Simulation summary

DFT (r2SCAN) predicts that interstitial H near the interface of HfO2/SiO2 on Si(110) (5.2 Å into the amorphous HfO2 from interface 3, the second interface of SiO2 with HfO2, bonded to 1 O at charge +1, bonded to 2 Hf at charge -1, Fermi level at the VBM of Si, against H2 molecules) (remark: one site in one model; its depth differs with its charge; not checked against measurements) has a ΔH_f (q = -1) of 0.45 eV. HISS predicts that F interstitial in amorphous InGaZnO4 (fluoride site at q = -1, F–In bond lengths 2.21 and 2.32 Å, Fermi level at the CBM, referenced to ½F2) (remark: a learned potential made the glass; not checked against measurements; one site in one model) has a charged-state formation energy (q = -1) of -3.57 eV. r2SCAN+rVV10//rev-vdW-DF2 predicts that CCHCHCHCCCH2CO/Rh(211) (remark: the same calculation in rev-vdW-DF2 missed its lab check; the slab's lower magnetic state isn't used) has a ΔE_form with CH4, H2O and H2 gases as the energy reference of 8.11 eV. optB88-vdW//rev-vdW-DF2 predicts that NH2 adsorbed on (0001)-oriented ruthenium after prior adsorption of 1.3 C₅H₅ groups per nm² (supercell area of 1.59 nm²) (remark: the same calculation in rev-vdW-DF2 missed its lab check on clean surfaces) has a formation energy relative to NH3(g) and H2(g) of -0.69 eV. rev-vdW-DF2 gives SiH2 adsorbed on Mo(111) (remark: this method missed its lab check) a formation energy relative to SiH4(g) and H2(g) of -2.26 eV. RPBE//rev-vdW-DF2 gives IrCl2 adsorbed on Al/Ir-terminated IrAl(110) (remark: the same calculation in rev-vdW-DF2 missed its lab check) a formation energy relative to Ir(s), HCl(g) and H2(g) of -0.20 eV. HSE06 (relaxed in HSE06) gives N_O in amorphous In-Ga-Zn-O (In:Ga:Zn = 3:1:1) (in place of O that had bonds to Ga (1.86 Å), Zn (2.06 Å) and In (2.34 and 2.48 Å), n-type limit (E_F at CBM), ½N2 and ½O2 reservoirs) (remark: a learned potential made the glass; not checked against measurements, and a related check on crystals missed; one site in one model) a charged-state formation energy (q = +1) of 4.71 eV, a charged-state formation energy (q = 0) of 4.64 eV and a charged-state formation energy (q = -1) of 4.05 eV. PBEsol on r2SCAN geometries gives a neutral Si vacancy in MoSi2 [I4/mmm] (remark: not checked against measurements; may not be converged with the cell's size) a formation energy relative to bulk Si of 2.60 eV. rev-vdW-DF2 gives SiH adsorbed on Si-terminated IrSi(011) (axes b < a < c) (remark: this method missed its lab check) a formation energy relative to SiH4(g) and H2(g) of -0.96 eV. RPBE//rev-vdW-DF2 predicts that Co/Si-terminated CoSi(100) with adsorbed CHCHC (remark: the same calculation in rev-vdW-DF2 missed its lab check) has a formation energy relative to CH4(g) and H2(g) of 4.70 eV. RPBE//rev-vdW-DF2 gives TiHCpCl2 adsorbed on Al-terminated γ-TiAl(110) (remark: the same calculation in rev-vdW-DF2 missed its lab check; may include the slab's own magnetism) a reaction energy to form it from solid titanium and gaseous CH4, HCl and H2 of 2.40 eV. rev-vdW-DF2 predicts that SiOH on the Si-terminated (110) surface of Mo3Si (remark: this method missed its lab check) has a ΔE_form with H2O, SiH4 and H2 gases as the energy reference of -1.37 eV. DFT (r2SCAN) gives an H2O impurity (one molecule, intact or as two OH) in amorphous 1:2:1 In-Ga-Zn oxide (at a site beside a void where it rests at charge 0 as two hydroxyls, with O bonded to Ga at 1.88 Å, Ga at 1.90 Å, and O bonded to Ga at 1.98 Å, Ga at 2.00 Å, Fermi level at the conduction band minimum, against water vapour) (remark: a learned potential made the glass; not checked against measurements, and a related check on crystals missed; without dispersion; one site in one model) a charged-state formation energy (q = 0) of -1.45 eV. hybrid DFT (HSE06) gives N_O in amorphous In-Ga-Zn-O (In:Ga:Zn = 5:1:6) (where the host O had bonds of 1.84 Å to Ga and 2.06 and 2.16 Å to In, Fermi level at the bottom of the conduction band, with respect to 1/2 N2 and 1/2 O2) (remark: a learned potential made the glass; not checked against measurements, and a related check on crystals missed; a single hole may be bound too weakly; one site in one model) a charged-state formation energy (q = 0) of 4.64 eV. DFT (r2SCAN) predicts that substitutional F on the O site in amorphous In-Zn-O (In:Zn = 1:3) (where the host O had bonds of 2.02 Å to Zn and 2.11, 2.11 and 2.45 Å to In, Fermi level at the bottom of the conduction band, with respect to 1/2 F2 and 1/2 O2) (remark: a learned potential made the glass; not checked against measurements; one site in one model) has a charged-state formation energy (q = +1) of -1.57 eV. HSE06 (relaxed in HSE06) predicts that an H2O impurity (one molecule, intact or as two OH) in amorphous 10:1:1 In-Ga-Zn oxide (at a site beside a void where it rests at charge 0 as two hydroxyls, with O bonded to In at 2.18 Å, In at 2.29 Å, In at 2.45 Å, and O bonded to Zn at 2.07 Å, In at 2.29 Å, In at 2.44 Å, Fermi level at the conduction band minimum, against water vapour) (remark: a learned potential made the glass; not checked against measurements, and a related check on crystals missed; without dispersion; one site in one model; includes a lasting rearrangement of the glass; the glass itself moved as HSE06 relaxed it) has a charged-state formation energy (q = 0) of -1.09 eV. HISS predicts that oxygen vacancy near the interface of (0001)-oriented Al0.25Ga0.75N with Al2O3 (a-Al2O3/Al0.25Ga0.75N(0001) Ga-face, interface 1, 3.6 Å into the a-Al2O3, site bonded to 3 Al, E_F = E_VBM(Al0.25Ga0.75N), O2 molecule reference) (remark: one site in one model; not checked against measurements) has a ΔH_f (q = 0) of 6.74 eV. r2SCAN+rVV10//rev-vdW-DF2 predicts that NH/Ni(111) (remark: the same calculation in rev-vdW-DF2 missed its lab check) has a formation energy relative to NH3(g) and H2(g) of -0.22 eV. DD-PBE0 predicts that F interstitial in amorphous In-Ga-Zn-O (In:Ga:Zn = 3:2:1) (at a site where it rests at charge -1 as a fluoride ion, with F bonded to Zn at 2.07 Å, Ga at 2.16 Å, In at 2.33 Å, Fermi level at the conduction band minimum, against ½F2) (remark: a learned potential made the glass; not checked against measurements; one site in one model) has a charged-state formation energy (q = -1) of -3.38 eV. HSE06 (relaxed in HSE06) gives F on O's site in amorphous In-Zn oxide (In:Zn = 1:2) (at an O site originally bonded to Zn at 1.88 Å, Zn at 1.92 Å, Zn at 1.94 Å, Zn at 2.12 Å, Fermi level at the conduction band minimum, against ½F2 and ½O2) (remark: a learned potential made the glass; not checked against measurements; one site in one model) a charged-state formation energy (q = +1) of -1.34 eV and a charged-state formation energy (q = -1) of 1.14 eV. HISS gives substitutional F on the O site in amorphous In-Ga-O (In:Ga = 1:1) (in place of an O atom that was bonded to Ga at 1.88 and 1.93 Å and In at 2.17 Å, Fermi level at the bottom of the conduction band, with 1/2 F2 and 1/2 O2 as references) (remark: a learned potential made the glass; not checked against measurements; one site in one model; includes a lasting rearrangement of the glass) a charged-state formation energy (q = +1) of -0.87 eV and a charged-state formation energy (q = -1) of 0.80 eV. rev-vdW-DF2 predicts that cyclo[CH2CH2CH2CH2CH2CH] on Ru/Si-terminated CsCl-type RuSi(110) (remark: this method missed its lab check) has a formation energy relative to CH4(g) and H2(g) of 4.01 eV. optB88-vdW//rev-vdW-DF2 predicts that Ti(CH3)I3 on the Al-terminated (110) surface of Al3Ti (remark: the same calculation in rev-vdW-DF2 missed its lab check) has a reaction energy to form it from solid titanium and gaseous CH4, HI and H2 of -5.21 eV. hybrid DFT (HSE06) gives an O vacancy near the interface of amorphous Al2O3 on amorphous InGa3Zn2O8 (1.2 Å into the amorphous Al2O3 from interface 2, at a site bonded to 3 Al, Fermi level at the VBM of amorphous InGa3Zn2O8, against O2 molecules) (remark: one site in one model; a nearby site is lower; a lower state of another sort isn't counted; not converged with the cell's size; a lower structure may be missing; not checked against measurements) a ΔH_f (q = +2) of -2.13 eV.